Simulation summary

compound & space group & case & functional & remark & result \\
\hline
α-quartz SiO2 & P3221 & Zn on Si's site, in its lowest form at each charge & r²SCAN & not checked against measurements & relaxation volume (charge -1, Fermi level at the valence band top) 11.7 Å³; relaxation volume (charge -1, Fermi level at the conduction band bottom) -3.2 Å³ \\
α-Al2O3 & R-3c & vacancy of O next to interstitial H, in its lowest form at each charge & r²SCAN & not checked against measurements & relaxation volume (charge -3, Fermi level at the valence band top) 15.9 Å³; relaxation volume (charge -3, Fermi level at the conduction band bottom) -8.0 Å³; slope of the formation energy with tensile biaxial strain in the (001) plane (charge -3, Fermi level at the valence band top) -688 meV/%; slope of the formation energy with tensile strain under uniaxial stress along [100] (charge -3, Fermi level at the valence band top, minimum over orientations) -385 meV/%; slope of the formation energy with tensile strain under uniaxial stress along [100] (charge -3, Fermi level at the valence band top, maximum over orientations) -71 meV/% \\
monoclinic HfO2 & P21/c & Os on Hf's site, in its lowest form at each charge & DD-r2SCAN & not checked against measurements & relaxation volume (charge -1, Fermi level at the valence band top) 2.1 Å³; relaxation volume (charge -1, Fermi level at the conduction band bottom) 0.9 Å³ \\
3C-SiC & - & B_Si-B_C complex, lowest formation energy configuration for each q & DD-r2SCAN & not checked against measurements & relaxation volume (charge +1, Fermi level at the valence band top) -0.4 Å³; relaxation volume (charge +1, Fermi level at the conduction band bottom) -0.7 Å³; slope of the formation energy with tensile biaxial strain in the (001) plane (charge +1, Fermi level at the valence band top, minimum over orientations) -21 meV/%; slope of the formation energy with tensile biaxial strain in the (001) plane (charge +1, Fermi level at the valence band top, maximum over orientations) 22 meV/%; slope of the formation energy with tensile strain under uniaxial stress along [110] (charge +1, Fermi level at the valence band top, minimum over orientations) -33 meV/%; slope of the formation energy with tensile strain under uniaxial stress along [110] (charge +1, Fermi level at the valence band top, maximum over orientations) 30 meV/% \\
wurtzite GaN & P63mc & point defect Pd_i, at the global minimum of its migration energy profile & GGA-PBEsol & a rival form or path lies close; not checked against measurements & relaxation volume (charge +2, Fermi level at the valence band top) 19.2 Å³; relaxation volume (charge +2, Fermi level at the conduction band bottom) 30.4 Å³ \\
Si-I & - & point defect Sc_i, lowest formation energy configuration for each q & HSE & - & relaxation volume (charge +3, Fermi level at the valence band top) 17.9 Å³; relaxation volume (charge +3, Fermi level at the conduction band bottom) 9.4 Å³; slope of the formation energy with tensile biaxial strain in the (001) plane (charge +3, Fermi level at the valence band top) -138 meV/%; slope of the formation energy with tensile strain under uniaxial stress along [110] (charge +3, Fermi level at the valence band top) -65 meV/% \\
zinc blende GaP & F-43m & point defect O_P, lowest formation energy configuration for each q & r²SCAN & not checked against measurements & relaxation volume (charge +1, Fermi level at the valence band top) -10.1 Å³; relaxation volume (charge +1, Fermi level at the conduction band bottom) -13.2 Å³; slope of the formation energy with tensile biaxial strain in the (001) plane (charge +1, Fermi level at the valence band top) 64 meV/%; slope of the formation energy with tensile strain under uniaxial stress along [110] (charge +1, Fermi level at the valence band top, minimum over orientations) 1 meV/%; slope of the formation energy with tensile strain under uniaxial stress along [110] (charge +1, Fermi level at the valence band top, maximum over orientations) 61 meV/% \\
monoclinic ZrO2 & P21/c & Sb on Zr's site, in its lowest form at each charge & DD-r2SCAN & not checked against measurements & relaxation volume (charge +1, Fermi level at the valence band top) -0.6 Å³; relaxation volume (charge +1, Fermi level at the conduction band bottom) -0.3 Å³; slope of the formation energy with tensile biaxial strain in the (001) plane (charge +1, Fermi level at the valence band top) 139 meV/%; slope of the formation energy with tensile strain under uniaxial stress along [100] (charge +1, Fermi level at the valence band top) 41 meV/% \\